Bi$_{2}$Se$_{2}$IBr (space group Pm, no. 6), uniaxially strained by +2.4% along [001]; HSE06+D3; calculated band gap 1.85 eV
BaCuAgSnS$_{3}$Se (space group P1, no. 1); hybrid DFT (HSE06); calculated band gap 1.80 eV
BaScAgS$_{2}$Te (space group Cmcm, no. 63); DFT-LDA; calculated band gap 0.32 eV
Rh$_{2}$SbAsSe$_{2}$ (space group P2$_{1}$, no. 4); hybrid DFT (HSE06); calculated band gap 1.14 eV